Compound; Space group; System; Method; Remark; Formation energy [eV per atom]
Na2H6PtO6; P-3; ultrathin sheet, 1 layer; MACE-MPA-0 (machine-learned potential); doubtful: it includes the strain energy of another functional's geometry; -1.20
Nb2NiAl3; P6_3/mmc; -; GGA-PBEsol; -; -0.52